First-principles data

- α-cristobalite SiO2(101) surface with 4.9 single silanol groups/nm², reaction O-AlMe(OiPr)* + H2O2 → O-Al(OMe)(OiPr)* + H2O (oxidant's insertion; following O-H* + AlMe2(OiPr) → O-AlMe(OiPr)* + CH4; the grafted Al is bonded to one O and one OH of the surface), 1.63 nm² cell: HSE06-D3(BJ)//r²SCAN+rVV10 calculated energy gap of the unreacted thin slab including surface states 6.22 eV, pre-reaction HOMO level of the slab relative to E_vac -7.50 eV, pre-reaction slab LUMO (vs. vacuum) -1.28 eV, calculated thin-slab band gap with surface states for the product surface after any gaseous product has desorbed 6.02 eV, highest occupied level of the slab relative to the vacuum level after the reaction and removal of any gaseous product -7.31 eV, slab LUMO energy relative to vacuum after the reaction step (any gaseous product removed) -1.29 eV
- reaction Mo(CH2CHCH2)Cp(CO)2* → MoCp(CO)2* + CH2CHCH2* on Mo(110) precovered with 11.4 O per nm², 1.75 nm² cell: rev-vdW-DF2 (remark: this method missed its lab check on clean surfaces' barriers; the layer has a lower arrangement that the search missed; the layer rearranges into a higher form than its reference, and a lower one may exist; the clean surface's value is doubtful) transition-state energy relative to that on the clean surface, both referenced to the gas phase 3.78 eV